rhombohedral AuIn (space group R-3m, #166) by PBE+D3(BJ) (remark: doubtful) => mean Fermi velocity 12.95 10⁵ m/s
YGa3 (space group Pm-3m) by LAK (remark: doubtful) => mean Fermi velocity 8.122 10⁵ m/s
EuGeN2 (space group P3m1), -2% biaxial strain in the (0001) plane by PBEsol => mean Fermi velocity 0.991 10⁵ m/s, largest spin moment on one atom 6.409 μB, energy relative to the unstrained cell 3.501 meV/atom, mean in-plane stress, positive in tension -1.900 GPa
tetragonal CoAgCu2 (space group P4/mmm, #123) by r2SCAN+rVV10 (remark: doubtful) => mean Fermi velocity 4.784 10⁵ m/s